Within LAK, TaWCN (P-6m2) is found to have a density of electronic states g(E) within roughly 0.4 eV on either side of the Fermi level of 0.152 states/eV per atom.